DFT results

The reaction Ba(Me2amd)* + F* → Ba vacancy + BaF(Me2amd)(g) (Me2amd = N,N'-dimethylacetamidinate) at a top Ba atom (originally bonded to 7 F) on BaF₂(111) slab (surface unit cell of 1.48 nm²) was studied in RPBE//r2SCAN+rVV10 (remark: not checked against measurements), where its desorption energy (E_des) of the etch product equals 3.03 eV.
Within DFT-r2SCAN, an O atom (neighbours Ga at 1.84 Å (which has 4 O), Ga at 1.88 Å (5 O), Zn at 2.02 Å (5 O), Zn at 2.25 Å (5 O)) in non-crystalline In–Ga–Zn oxide with [In]:[Ga]:[Zn] = 1:1:4 (pristine, quenched model 6) (remark: not checked against measurements; a learned potential made the glass) is found to have an initial-state O 1s binding energy relative to the average for oxygen in the defect-free film of -0.07 eV.
Al on Hf's site next to F on O's site in HfZrO4 (space group Pc) (polar orthorhombic phase, Hf and Zr in alternate (001) planes, charge -1, spin 1/2, on the O site with 2 Hf and 1 Zr at a mean 2.11 Å, about C1 symmetry, nucleus: Zr with 7 O at 2.07 to 2.26 Å, 3.52 Å from the atom with the most spin) was studied in PBEsol on HSE06 geometries (remark: hardly checked against measurements for such a metal; the orbital term is left out, and may be large; the isotropic part lacks core polarization), where its ⁹¹Zr anisotropic hyperfine coupling constant b (A∥ = a + 2b) equals 1.78 MHz.
Within DFT-HSE06, the complex formed by a scandium atom occupying a gallium lattice site and a fluorine atom occupying a nitrogen lattice site in GaN (total magnetic moment 1 μB for q = +1 and 0 μB for q = 0) (remark: one charge is never the lowest (negative U); it has rearranged away from the named sites; such energies were too low in their lab check) is found to have a vertical photoionization energy for electron emission from charge state 0 of 2.07 eV and a classical (Franck-Condon) emission energy for radiative hole capture at charge 0 of 1.14 eV.
Within r2SCAN+rVV10//rev-vdW-DF2, CH2OH adsorbed on Rh(111) precovered with 1.9 (EtCp) per nm² (1.57 nm² cell) (remark: the same calculation in rev-vdW-DF2 missed its lab check on clean surfaces; the slab's lower magnetic state isn't used) is found to have a ΔEf (vs. CH₄(g), H₂O(g), H₂(g)) of 1.02 eV.
Within r2SCAN ΔSCF on r2SCAN+rVV10 geometries, an N atom (in H3N2; bonded to 2 H and N, and to Cu of the surface) of the adsorbed product of the step N2H4 → NHNH2* + H* (N2H4 dissociates at a bond to H) on bare Cu(100) (coverage 0.99 per nm²) (remark: not checked against measurements; the product may have lower forms) is found to have a N 1s CLS (reference: N bonded to 2 H and N in N₂H₄ gas, adsorbate-free surface WF added) of -1.01 eV, an initial-state component of the N 1s binding-energy shift with respect to N bonded to 2 H and another N in the free N₂H₄ molecule (vacuum-referenced by adding the adsorbate-free surface's work function) of 2.47 eV and a screening contribution to the N 1s binding energy shift with respect to N bound to 2 H and N in gaseous N₂H₄ (adsorbate-free surface work function added) of -3.48 eV.
The reaction N-H* + MoO2Cl2 → N-MoO2Cl* + HCl (first ligand exchange) on aminated monoclinic HfO2(001), with 3.8 bridging NH2 and 3.8 bridging OH per nm² (surface cell area 1.06 nm²) was studied in HSE06-D3(BJ)//r2SCAN+rVV10 (remark: r2SCAN+rVV10 missed its lab check on barriers; a higher saddle may lie on the way; a lower path may exist; the path ends above the lowest product, and the step's own rise may be far lower), where its effective energy barrier including the desorption step (largest climb from any state to any later state) equals 2.09 eV.
Within DFT-r2SCAN, an O atom (bonded to 3 Ga; 3.59 Å from the defect) at an O vacancy holding two H (charge +2; as one H on metal and a hydroxyl; the missing O was bonded to 3 Ga; nearest metals Ga at 1.9 Å, Ga at 2.0 Å, Ga at 2.1 Å, Zn at 3.0 Å and Ga at 3.1 Å) in amorphous Ga-Zn oxide (Ga:Zn = 5:1) (remark: not checked against measurements; a learned potential made the glass; without the cell's charged background, about 0.2 eV higher per unit of positive charge; with the core hole its sign may differ) is found to have an initial-state O 1s binding energy relative to the average for oxygen in the defect-free film of 0.19 eV and an initial-state contribution to the O 1s binding energy shift, referenced to the same atom with no defect present of -0.01 eV.
An O atom (bonded to 2 In and 2 Ga; 3.23 Å from the defect) at an O vacancy (charge +2; the missing O was bonded to 2 In and 1 Ga; nearest metals Ga at 1.8 Å, In at 2.0 Å, In at 2.5 Å, In at 3.4 Å and Zn at 3.5 Å) in non-crystalline In–Ga–Zn oxide with [In]:[Ga]:[Zn] = 3:1:1 was studied in LAK on r2SCAN geometries (remark: such values missed their lab check; a learned potential made the glass; includes a lasting rearrangement of the glass), where its C_Q(¹⁷O) equals 3.72 MHz.
A surface N atom (bonded to 3 Al, and to B of the adsorbate; 0.1 Å below the adsorbate-free surface's top heavy atom) beside intact adsorbed BF3 on bare, unpassivated (101̄0) AlN (areal coverage of 1.08 per square nanometer) was studied in HSE06 ΔSCF on r2SCAN+rVV10 geometries (remark: its lab check passed, but had no case like this; at best metastable, as a reacted form is lower; a bond of the surface opens), where its N 1s binding energy (referenced to the vacuum level of the adsorbate-free surface, calibrated to one measured line) equals 401.97 eV and its N 1s chemical shift referenced to the substrate's own N 1s line equals 0.85 eV.
Within ωB97M-V//ωB97X-D3(BJ), the gas-phase dissociative ionization e⁻ + Mn(OH)(Me-amd) → Mn(Me-amd) + OH⁺ + 2 e⁻ (Me-amd: N,N'-dimethylacetamidinato) (remark: not checked against measurements) is found to have a thermochemical reaction threshold ΔE(0 K) of 17.47 eV.
The complex formed by a native silicon interstitial and a substitutional antimony atom in Si (N↑ − N↓ equivalent to 0 μB at q = +3 and 1 μB at q = +2, higher-lying local minimum at q = +2) was studied in HISS (remark: the pair isn't bound at some charges), where its generalized coordinate change ΔQ, charge states +3/+2 equals 2.85 amu^½ Å and its largest atom displacement on changing charge state, +3/+2 equals 0.48 Å.
Within DFT (LDA), rutile TiO₂ with 1 Zn substituting for Ti and 1 Zn interstitial per 8 formula units (lowest-energy ordering found, stress-free Cm structure, ideal rutile setting with a ≤ b, clamped single-domain response at 0 K) (remark: the same calculation in r2SCAN+rVV10 missed its lab check; functionals give different forms of the rutile cell; functionals disagree over twofold along one direction; functionals disagree on whether it's polar; the relaxation didn't fully converge; undoped rutile TiO2 comes out much too soft) is found to have a smallest principal component of the static permittivity tensor of 81.8, a middle eigenvalue of the static dielectric tensor of 108 and a maximum static dielectric eigenvalue ε_max of 125.
Within DD-PBE0 on HSE06 geometries, the complex formed by an yttrium atom occupying an aluminum lattice site and a fluorine atom occupying an oxygen lattice site in sapphire (Al₂O₃) (charge 0, spin 1/2, about C1 symmetry, nucleus: Al with 6 O at 1.85 to 1.98 Å, 5.41 Å from the atom with the most spin) (remark: this charge is never the stable one) is found to have a ²⁷Al CQ of 2.39 MHz and an integrated spin magnetization in the atom's Voronoi volume of 0.005 electrons.
An In atom (bonded to 6 O at 2.13 to 2.28 Å) in non-crystalline In–Ga–Zn oxide with [In]:[Ga]:[Zn] = 2:1:2 (pristine, quenched model 6) was studied in r2SCAN with semicore states (remark: such values missed their lab check, which had only other elements; a learned potential made the glass), where its C_Q(¹¹⁵In) equals -113 MHz.
An O atom (bonded to 3 Ga; 3.57 Å from the defect) at an O vacancy (charge 0; the missing O was bonded to 2 In and 2 Ga; nearest metals In at 1.9 Å, Ga at 1.9 Å, Ga at 2.4 Å, In at 2.4 Å and In at 3.6 Å) in non-crystalline In–Ga–Zn oxide with [In]:[Ga]:[Zn] = 2:3:1 was studied in LAK on r2SCAN geometries (remark: such values missed their lab check; a learned potential made the glass), where its C_Q(¹⁷O) equals 4.07 MHz.
Ti at the coincidence interface of Ir(111) with Al-terminated α-Al2O3(0001) (most stable site, one solute atom per 0.77 nm², matched at 3:1 surface cells, rotated by 30°, Al2O3 strained by -1.1% and -1.1%) was studied in DFT-r2SCAN (remark: an idealized interface, with no sites tried inside the Al2O3), where its solute-to-nearest-Ir distance for the Ti solute equals 2.63 Å, its Ti solute charge from Bader analysis equals 1.63 e and its site volume of the Ti solute from Voronoi tessellation equals 13.7 Å³.
A C atom (bonded to H and 2 C, and to La of the surface) of intact adsorbed hexafluoroacetylacetone (enol) on clean hexagonal La₂O₃(0001) (areal coverage of 0.83 per square nanometer) was studied in r2SCAN on r2SCAN+rVV10 geometries, where its initial-state Bader charge of C (no core hole) equals -0.02 e.
An O atom (bonded to 2 Ga and 2 Zn at 1.88 to 2.11 Å) in amorphous GaZnO_x (Ga/Zn = 1/1) (pristine, quenched model 4) was studied in r2SCAN with semicore states (remark: such values missed their lab check; a learned potential made the glass), where its C_Q(¹⁷O) equals 2.76 MHz.
Within optB88-vdW//rev-vdW-DF2, the NiSi(010) surface step CH₂CHCH(ad) → CHCHCH(ad) + H(ad) (Ni/Si-terminated, cell edges b < a < c) (remark: not checked against measurements) is found to have an energy of reaction with all species adsorbed separately of 0.13 eV.
A surface Si atom (bonded to 3 N, and to C of the adsorbate; 1.2 Å below the adsorbate-free surface's top heavy atom) beside reacted HfCp2Me2 (split into C11H13FHf (with F from the slab, with no bond to the surface) and CH3 (on Si)) on (0001)-oriented β-Si₃N₄ with 6.0 F per nm² and 6.0 NH per nm² (areal coverage of 0.67 per square nanometer) was studied in PBEsol ΔSCF on r2SCAN+rVV10 geometries (remark: its lab check passed, but had no case like this; other products may be lower), where its Si 2p3/2 binding energy (referenced to the vacuum level of the adsorbate-free surface, calibrated to one measured line) equals 106.35 eV and its Si 2p3/2 chemical shift referenced to the substrate's own Si 2p3/2 line equals -0.28 eV.
the gas-phase reaction SiH₃N(CH₃)₂ + CH₃C(O)OH → SiH₃OC(CH₃)(O) + HN(CH₃)₂ was studied in transition-state theory with Eckart tunneling on r2SCAN-D4//ωB97X-D3(BJ) (remark: the same calculation in ωB97M-V missed its lab check on rates; overstated, as the saddle lies below the reactants), where its log₁₀[k∞(100 °C)/(cm³ molec⁻¹ s⁻¹)] equals -10.8, its log₁₀[k∞(200 °C)/(cm³ molec⁻¹ s⁻¹)] equals -11.8, its log₁₀[k∞(300 °C)/(cm³ molec⁻¹ s⁻¹)] equals -12.4 and its log₁₀[k∞(400 °C)/(cm³ molec⁻¹ s⁻¹)] equals -12.8.
Within LC-ωPBE-D3(BJ)/SMD//B3LYP-D4, the aqueous reaction in which the ClO⁻ anion oxidizes the silicon–germanium bond of the SiGe model cluster SiH(GeH₃)₂-GeH₃ (extra explicit H2O: 3, etchant: 1 mol/L, reaction type: multistep oxidation) (remark: this method missed its lab check) is found to have a free energy of the pre-reaction complex with respect to the isolated reactants at 25 °C of 28.7 kJ mol⁻¹, a Gibbs free energy of the first transition state (Si-O bond formation) relative to the separated reactants at 25 °C of 56.3 kJ mol⁻¹, a Gibbs free energy of the intermediate (adduct) relative to the separated reactants at 25 °C of 57.9 kJ mol⁻¹, a relative Gibbs free energy of transition state 2 vs. separated reactants, Ge–O bond forming, Si–Ge and O–Cl bonds breaking, at 25 °C of 90.6 kJ mol⁻¹ and a Gibbs free energy of the product complex relative to the separated reactants at 25 °C of -359.8 kJ mol⁻¹.
(CH₃)₃CNH₂* → (CH₃)₃CNH* + H* on Mo(110) already carrying 3.6 × 10¹⁴ PF₃/cm² (1.12 nm² surface supercell) was studied in optB88-vdW//rev-vdW-DF2 (remark: the same calculation in rev-vdW-DF2 missed its lab check on clean surfaces' barriers), where its intrinsic activation energy of the surface step, from the adsorbed reactant equals 0.95 eV and its TS energy shift, covered minus clean surface, gas-referenced equals -0.28 eV.